Simulation summary

When 2H-barium nickelate is calculated with r2SCAN+U, the frequency of the strongest IR mode is 488 cm^-1, the integrated IR intensity (strongest peak) is 1507 km/mol, the total infrared intensity is 2708 km/mol and the highest polar longitudinal optical phonon frequency is 668 cm^-1. We ran r2SCAN on NdKGeS4 in P2_1 and found that its RI for light linearly polarised in the direction θ = 3° (from z), φ = 0° (from x) is 1.962, its refractive index for polarisation parallel to the b-axis is 2.192 and its RI for light linearly polarised in the direction θ = 87° (from z), φ = 180° (from x) is 2.248. We ran r2SCAN+U on CrHoTeO6 in P-31c (T = 300 K) and found that its force from third-order IFCs as % of that from second-order IFCs at classical thermal displacements is 13, its Γ_4ph as a percentage of Γ_total for heat-carrying phonons is 4 and its percentage of lattice thermal conductivity from wave-like tunnelling is 2. When AlCd2AgTe4 in I-42m is calculated with r2SCAN+rVV10, the maximum phonon frequency is 317 cm^-1, the highest LO phonon frequency at Γ is 316 cm^-1, the mean vibrational frequency is 123 cm^-1, the Debye temperature from the mean lattice vibrational frequency is 235 K, the largest phonon band gap is 128 cm^-1 and the energy of zero-point lattice vibrations is 22.8 meV per atom. When CrN (chromium mononitride) in P6_3/mmc (T = 600 K) is calculated with r2SCAN, the force from third-order IFCs as % of that from second-order IFCs at classical thermal displacements is 17, the Γ_4ph as a percentage of Γ_total for heat-carrying phonons is 10 and the percentage of lattice thermal conductivity from wave-like tunnelling is 1. We ran r2SCAN on Ru (ruthenium metal) (T = 600 K) (remark: metallic, and in good metals electrons carry most of the heat; the lattice part leaves out scattering by electrons, so may be too high) and found that its lattice thermal conductivity is 31 W/(m K), its isotopically pure κph is 40 W/(m K), its lattice contribution to the thermal conductivity with 100 nm grains is 23 W/(m K), its thermal diffusivity of the lattice is 10 mm²/s, its isochoric heat capacity Cv is 3.01 MJ/(m³ K) and its mode-heat-capacity-weighted average anharmonic linewidth as a percentage of frequency is 0.43. We ran r2SCAN on Cu2CdSiSe2S2 in C2 and found that its electronic dielectric constant is 7.55, its phonon contribution to the static permittivity is 2.77, its RI is 2.75, its optical anisotropy Δn is 0.054, its reflectivity below the band gap is 0.218 and its electronic polarizability is 27.1 Å³ per formula unit. We ran r2SCAN on BeHgS2 in Cm and found that its peak electromechanical coupling k² of the shear thickness mode is 3.5 %, its maximum e31,f is 0.57 C/m2 and its maximum energy harvesting figure of merit is 2.8 GPa.